Simulation summary

| compound | system | functional | remark | result |
|---|---|---|---|---|
| AlI3 adsorbed on the mixed aluminum/scandium-terminated (111) face of Al3Sc already covered with 5.2 iodine atoms per square nanometer | 1.16 nm² cell | r2SCAN+rVV10//rev-vdW-DF2 | the same calculation in rev-vdW-DF2 missed its lab check on clean surfaces; an adsorbed state may be short-lived | adsorption energy E_ads (negative = bound) -0.73 eV; E_ads − E_ads(clean surface), positive if weaker 1.81 eV |
| HCl on δ-Ni2Si(100) in the b < a < c setting, Ni-terminated, precovered with H (11.5 nm⁻²) | 1.05 nm² cell | optB88-vdW//rev-vdW-DF2 | the same calculation in rev-vdW-DF2 missed its lab check on clean surfaces; an adsorbed state may be short-lived | adsorption energy E_ads (negative = bound) -0.28 eV; E_ads − E_ads(clean surface), positive if weaker 0.21 eV |
| Cl2 on clean monoclinic HfO2(001) | coverage 0.95 per nm², intact | rev-vdW-DF2//r2SCAN+rVV10 | not checked against measurements; partly dissociated, with a bond stretched by over 18%; the surface is metastable, as it has a lower form; at best metastable, as a reacted form is lower in r2SCAN+rVV10; a bond of the surface opens | adsorption energy (negative if bound) -0.84 eV |
| trimethyl gallium adsorbed on the bare (110) facet of GaP | coverage 0.80 per nm², intact | HSE06-D3//r2SCAN+rVV10 | the same calculation in r2SCAN+rVV10 missed its lab check; at best metastable, as a reacted form is lower in r2SCAN+rVV10 | adsorption energy (negative if bound) -1.26 eV |
| Ni(dmap)2 adsorbed on Al/Ni-terminated NiAl(110) precovered with 21.9 Ni per nm² | 1.64 nm² cell, dmap: 1-dimethylamino-2-propoxide | optB88-vdW//rev-vdW-DF2 | the same calculation in rev-vdW-DF2 missed its lab check on clean surfaces | adsorption energy E_ads (negative = bound) -3.03 eV |
| SiH3Br adsorbed on Sc/Si-terminated ScSi(010) (axes c < a < b) | - | rev-vdW-DF2 | this method missed its lab check; some starts fell apart, so it may be short-lived | adsorption energy E_ads (negative = bound) -1.71 eV; formation energy taking SiH4(g), HBr(g) and H2(g) as reference states -2.45 eV |
| SiH(NMe2)3 adsorbed on fluorinated bixbyite Y2O3(111), with 3.1 bridging F per nm² | coverage 0.52 per nm², intact | r2SCAN+rVV10 | not checked against measurements | adsorption energy (negative if bound) -1.41 eV |
| NH3 on Ru(10-15) with 0.6 p-cymene nm⁻² preadsorbed | 1.69 nm² cell, cymene: p-cymene | rev-vdW-DF2 | this method missed its lab check on clean surfaces; the search may have missed a lower arrangement of the layer | adsorption energy E_ads (negative = bound) -1.21 eV |
| AlI3 adsorbed on Al-terminated γ-TiAl(110) precovered with 4.4 N(CH3)2 per nm² | 1.37 nm² cell | optB88-vdW//rev-vdW-DF2 | the same calculation in rev-vdW-DF2 missed its lab check on clean surfaces; the surface itself rearranges; the layer rearranges into a higher form than its reference, and a lower one may exist | adsorption energy E_ads (negative = bound) -1.03 eV |
| HI adsorbed on the mixed cobalt/silicon-terminated (100) face of CoSi already covered with 6.0 iodine atoms per square nanometer | 1.17 nm² cell | rev-vdW-DF2 | this method missed its lab check on clean surfaces | adsorption energy E_ads (negative = bound) -0.31 eV |
| Pt(MeCp)Me3 adsorbed on bare hexagonal La2O3(0001) | coverage 0.83 per nm², intact | ωB97M-V//r2SCAN+rVV10 | not checked against measurements | adsorption energy (negative if bound) -0.83 eV |
| HCOOH on the bare (111) surface of bixbyite In2O3 | coverage 0.56 per nm², intact | RPBE-D3//r2SCAN+rVV10 | at best metastable, as a reacted form is lower in r2SCAN+rVV10; a bond of the surface opens | adsorption energy (negative if bound) -0.53 eV |
| B2H6 adsorbed on hydroxylated β-Ga2O3(010), with 5.8 terminal OH and 5.8 bridging OH per nm² | coverage 0.73 per nm², intact | ωB97M-V//r2SCAN+rVV10 | not checked against measurements | adsorption energy (negative if bound) -0.44 eV |
| SiCl3N(C(CH3)(NCH3))(CH3) adsorbed on Co/Si-terminated CoSi2(110) | - | rev-vdW-DF2 | this method missed its lab check; a lower, chelated state may have been missed | adsorption energy E_ads (negative = bound) -0.73 eV; ΔEf (references: CH4(g), NH3(g), SiH4(g), HCl(g), H2(g)) 0.73 eV |
| atomic Br adsorbed on Si-terminated Mo3Si(110) precovered with 11.8 O per nm² | 1.35 nm² cell | RPBE//rev-vdW-DF2 | the same calculation in rev-vdW-DF2 missed its lab check on clean surfaces; the surface itself rearranges; the layer has a lower arrangement that the search missed | adsorption energy E_ads (negative = bound) -2.27 eV |
| dicobalt hexacarbonyl tert-butylacetylene adsorbed on Si0.5Ge0.5(100), with OH on each dimer's Si and H on its Ge, on alternate sides of the row | coverage 0.41 per nm², intact | rev-vdW-DF2//r2SCAN+rVV10 | not checked against measurements; one random arrangement of the alloy | adsorption energy (negative if bound) -0.73 eV |
| SiH3Cl* on Si-terminated NiSi2(111) precovered by PF3* at 1.7 nm⁻² | 1.15 nm² cell | RPBE//rev-vdW-DF2 | the same calculation in rev-vdW-DF2 missed its lab check on clean surfaces | adsorption energy E_ads (negative = bound) 0.17 eV; E_ads − E_ads(clean surface), positive if weaker 0.02 eV |
| trisilylamine adsorbed on a free monolayer of WSe2 | coverage 0.66 per nm², intact | rev-vdW-DF2//r2SCAN+rVV10 | not checked against measurements | adsorption energy (negative if bound) -0.45 eV |
| F2 adsorbed on a free monolayer of WS2 | coverage 0.72 per nm², intact | rev-vdW-DF2//r2SCAN+rVV10 | not checked against measurements; at best metastable, as a reacted form is lower in r2SCAN+rVV10 | adsorption energy (negative if bound) -0.10 eV |
| acetic acid adsorbed on Ge(111), with one H on each top Ge atom | coverage 0.80 per nm², intact | ωB97M-V//r2SCAN+rVV10 | not checked against measurements | adsorption energy (negative if bound) -0.25 eV |
| atomic Cl adsorbed on Al-terminated Al3Ta(110) precovered with 8.6 C per nm² | 1.4 nm² cell | RPBE//rev-vdW-DF2 | the same calculation in rev-vdW-DF2 missed its lab check on clean surfaces; the surface itself rearranges; the layer rearranges into a lower form than its reference; the layer has a lower arrangement that the search missed; may include a further rebuilding of the surface | adsorption energy E_ads (negative = bound) -4.36 eV |
| AlH2I surface species on a Ni2Al3(10-11) slab with aluminum termination | - | RPBE//rev-vdW-DF2 | the same calculation in rev-vdW-DF2 missed its lab check | adsorption energy E_ads (negative = bound) -1.93 eV; formation energy with Al(s), HI(g) and H2(g) as reference states -2.05 eV |
| IrCp(CO)2 adsorbed on Ir(111) precovered with 5.6 CO per nm² | 1.61 nm² cell | rev-vdW-DF2 | this method missed its lab check on clean surfaces; an adsorbate's ring lies on the surface, and has nearly left its metal | adsorption energy E_ads (negative = bound) -2.50 eV; E_ads − E_ads(clean surface), positive if weaker 1.06 eV |
| MoF6 adsorbed on bare Ni(111) | coverage 1.20 per nm², intact | rev-vdW-DF2 | the same calculation in r2SCAN+rVV10 missed its lab check | adsorption energy (negative if bound) -1.00 eV |